First-principles data

- VO(PO4) (P4/n): r²SCAN+rVV10 and r²SCAN electron effective mass including polaronic renormalisation 8.0 m0
- Zn2MoO4(TeO3) (P21): r2SCAN electron effective mass including polaronic renormalisation 7.7 m0
- Tl2O (R-3m): r²SCAN+rVV10 and r²SCAN electron effective mass including polaronic renormalisation 0.19 m0
- Bi4V2O11 (Cm): r2SCAN electron effective mass including polaronic renormalisation 5.2 m0
- CaZrO3 (R3c): r2SCAN electron effective mass including polaronic renormalisation 7.7 m0, effective mass of the hole polaron 14 m0
- Sr2DyNbO6 (P21/c): r2SCAN electron effective mass including polaronic renormalisation 1.8 m0
- Ca2Pt3O8 (R-3m): r2SCAN electron effective mass including polaronic renormalisation 2.4 m0
- CuBe2GaS4 (I-42m): r2SCAN electron effective mass including polaronic renormalisation 0.68 m0, effective mass of the hole polaron 1.1 m0
- CaAu2F8 (P4/mcc): r2SCAN electron effective mass including polaronic renormalisation 9.1 m0
- TaO(PO4) (Cc): r2SCAN electron effective mass including polaronic renormalisation 3.5 m0, valence-band Fröhlich constant 9.28
- Cu2HgO4 (I4_1/a): r2SCAN electron effective mass including polaronic renormalisation 1.4 m0